Calculated properties

According to r2SCAN+rVV10, PrBiSe2 (space group No. 166) has a bulk modulus of 44 GPa.